Calculated properties

According to r²SCAN ΔSCF on r²SCAN+rVV10 geometries, a C atom (in C3H7O; bonded to 3 H and C; one of 2 alike) of reacted iPrOH (split into C3H7O (on Ta) and H (on Ta)) on bare θ-TaN(0001), ending in Ta (coverage 1.12 per nm²) (remark: not checked against measurements; the surface is metastable, as it has a lower form; other products may be lower) has a core-level C 1s binding-energy shift (relative to C bonded to 3 H and C in gaseous iPrOH, a mean over 2 such atoms, after adding the adsorbate-free surface's work function) of -0.71 eV, an initial-state part of the C 1s shift (relative to C bonded to 3 H and C in gaseous iPrOH, a mean over 2 such atoms, after adding the adsorbate-free surface's work function) of 1.48 eV and a final-state (screening) part of the C 1s shift (relative to C bonded to 3 H and C in gaseous iPrOH, a mean over 2 such atoms, after adding the adsorbate-free surface's work function) of -2.19 eV. According to HSE06 ΔSCF on r²SCAN+rVV10 geometries, a C atom (in C5HF6O2, which has no bond to the surface; bonded to 3 F and C; one of 2 alike) of reacted hexafluoroacetylacetone (enol) (split into C5HF6O2 (with no bond to the surface) and H (on N)) on NH2/NH-terminated a-Si3N4 (4.3 NH2 nm⁻², 4.3 NH nm⁻²) (surface coverage 0.86 nm⁻²) (remark: not checked against measurements; one small patch, and a learned potential made the glass; the surface is metastable, as it has a lower form; other products may be lower) has a C 1s BE shift relative to the free Hhfac molecule (C bonded to 3 F and C), 2-atom average of -2.83 eV.